DFT results

Calculations on Rh(cyclo[CH2CH2CHCHCH2CHCHCH])Cp adsorbed on Rh(111) with rev-vdW-DF2 (remark: a bond is so stretched that an adsorbate may be little more than its pieces) yield a net charge of the adsorbed species by Bader analysis of -0.12 e, a ΔΦ_ads at an area of 1.57 nm² per adsorbate of -1.21 eV and a highest harmonic vibrational frequency of the adsorbate of 3079 1/cm.
With RPBE, we obtain for a near-interface C dangling bond with three Si neighbours in SiO2 on the polar 4H-SiC surfaces (0.8 Å into the 4H-SiC from interface 2, the C face, (000-1), of 4H-SiC against SiO2, total charge 0, reaction: C• + H2O → C-OH + H) (remark: one path at one site in one model; the released atom ends up bonded, not free; an end point may not be fully relaxed; not checked against measurements) a TS energy referenced to the separated reactants, neutral dangling bond and gas-phase H2O of 3.26 eV and a final-state energy, E_FS, with the bare neutral dangling bond and H2O in the gas phase as the energy zero of 2.44 eV.
Calculations on HCl on the Ni/Si-terminated (111) surface of NiSi at an initial Cl coverage of 6.9 atoms nm⁻² (supercell area of 1.16 nm²) with rev-vdW-DF2 yield a net charge of the adsorbed species by Bader analysis of -0.02 e, a change in work function due to adsorption of 0.09 eV and a highest harmonic vibrational frequency of the adsorbate of 2664 1/cm.
With rev-vdW-DF2, we obtain for AlH(CH3)* dissociation into AlH* and CH3* on the Al/Ni-terminated NiAl(110) surface a r(Al···C) of the scissile bond in the transition structure of 2.99 Å, a rigid-slab imaginary frequency at the first-order saddle point, given as a positive number of 92 1/cm, a total net Bader charge of the adsorbed species in the TS geometry of 0.17 e and an E_ZPE(TS) − E_ZPE(IS) of -0.04 eV.
Calculations on an O atom (neighbours Ga at 1.81 Å (which has 4 O), Zn at 1.90 Å (4 O), Zn at 1.93 Å (4 O); 3.65 Å from the defect) at an O vacancy holding one H (charge 0; as H on metal; the missing O was bonded to 1 In, 2 Ga and 1 Zn; nearest metals Ga at 1.8 Å, In at 2.5 Å, Ga at 2.6 Å, Zn at 2.6 Å and Zn at 3.3 Å) in low-density a-InGaZnO4 (ρ = 5.53 g/cm³) with r2SCAN (remark: not checked against measurements; a learned potential made the glass; it may ionize in a larger cell; this form is never the stable one in HSE06) yield a ¹⁷O isotropic hyperfine coupling constant of -60.4 MHz, a principal value of A(¹⁷O) with the smallest magnitude of -50.5 MHz, a principal ¹⁷O HFCC (middle in magnitude) of -50.7 MHz and a ¹⁷O hyperfine coupling A_zz (largest-magnitude principal value) of -80.0 MHz.
Calculations on AlB2-type CaGa2 (cell and coordinates from the r²SCAN meta-GGA) with HSE06 + Boltzmann transport with a constant mean free path (remark: not checked against measurements; the lattice has imaginary phonons at 295 K in one or more functionals) yield a transverse orbital magnetoresistance ratio averaged over three axes for field times mean free path of 100 T nm of 0.46 %, a transverse orbital magnetoresistance ratio averaged over three axes for field times mean free path of 1000 T nm of 21 %, a longitudinal orbital MR (three-axis average, field × mean free path = 100 T nm) of 0.11 % and a longitudinal orbital MR (three-axis average, field × mean free path = 1000 T nm) of 5.9 %.
With PBEsol (partly with r2SCAN force constants) + T-matrix and Boltzmann transport, we obtain for In on Si's site in beta-Si3N4 (P63/m) (charge -1, no free-carrier scattering, 1e20 defects/cm³) (remark: the same calculation in r2SCAN missed its lab check on dopants that give free carriers; the defect's scattering is probably a little low; may not be converged in the phonon mesh; this method makes the pure crystal's conductivity far too high) a lattice thermal conductivity perpendicular to the c axis at room temperature of 41.8 W/mK and a lattice thermal conductivity along the c axis at room temperature of 75.9 W/mK.
Calculations on an osmium atom occupying a zirconium lattice site in m-zirconia (lowest formation energy configuration for each q) with HSE06 (remark: not checked against measurements) yield a defect relaxation volume for q = 0 of -1.5 Å³.
Calculations on interstitial H in wurtzite BeO (P63mc) (charge +1) with PBEsol (remark: its small supercell probably lowers the symmetry) yield a minimum hydrogen–oxygen separation r_min of 0.98 Å, a minimum hydrogen–beryllium separation r_min of 1.76 Å, a H–O distance to the 2nd nearest O atom of 2.12 Å, an interatomic distance r(H–Be) to the 2nd through 3rd closest Be atoms of 2.13 Å, an interatomic distance r(H–O) to the 3rd through 4th closest O atoms of 2.14 Å and a 4th shortest H–Be interatomic distance of 2.14 Å.
Calculations on the ligand transfer F* + AlCl(CH3)2 → Cl* + AlF(CH3)2, which hands Cl to a top Ga atom (originally bonded to 3 F and 2 O; already with 2 Cl in place of as many F) on (010) surface of fluorinated β-Ga2O3, 11.6 F atoms/nm² (1.37 nm² supercell) with r2SCAN+rVV10 (remark: the surface is metastable, as it has a lower form) yield a Cl-Ga separation at the saddle point (bond formed in the reaction) of 2.33 Å, an Al-F separation at the saddle point (bond formed in the reaction) of 1.77 Å, an Al-Cl separation at the saddle point (bond broken in the reaction) of 2.73 Å and a lower bound on the imaginary frequency of the transition state of 154 1/cm.
Calculations on tetrakis(dimethylamido)hafnium adsorbed on a full inhibitor layer of 1,2,4-triazole (bound by triazole + OH* → C2H2N3* + H2O; 3.4 per nm²), less one molecule per cell, on amorphous SiO2 with 4.1 OH per nm² (1.45 nm² cell) with optB88-vdW//r2SCAN+rVV10 (remark: not checked against measurements; one patch of a glass that a learned potential made; the slab has a lower form) yield an energy change on adsorption of the intact molecule (negative if bound) of -1.33 eV.
Calculations on an O atom (bonded to 2 In and 1 Zn; 2.72 Å from the defect) at an O vacancy (charge +2; the missing O was bonded to 3 In and 1 Ga; nearest metals Ga at 2.1 Å, In at 2.3 Å, In at 2.4 Å, In at 2.8 Å and Zn at 2.9 Å) in amorphous In-Ga-Zn oxide (In:Ga:Zn = 3:2:1) with LAK on r2SCAN geometries (remark: such values missed their lab check; a learned potential made the glass; includes a lasting rearrangement of the glass) yield a ¹⁷O NMR quadrupolar coupling parameter C_Q of 5.03 MHz.